Calculations on a Sr<sub>Mo</sub> center in 2H-molybdenum(IV) selenide with r2SCAN+rVV10 with HSE06 band edges (remark: a further charge may be stable) yield a most positive thermodynamically stable charge state of 0.00 e and a minimum stable charge q<sub>min</sub> of -2 e.